Crystal, Space group, System, Functional, Remark, Specific surface energy [J m⁻²]
Ta2SnO6, C2/m, "(110) surface, 10.6 Å film", r2SCAN+rVV10, doubtful: it includes the strain energy of another functional's geometry, 0.7
ordered Hg₀.₂Zn₀.₈S₀.₆Te₀.₄, "Cm, no. 8", "(010) face, 4.1 Å film", PET-OMat-S (machine-learned potential), -, 0.2